Computed values

| crystal | space group | method | average distance from the Cd site to its 6 nearest neighbors [Å] |
|---|---|---|---|
| Cd1 O5 Sr4 | C2/m | r2SCAN meta-GGA | 2.487 |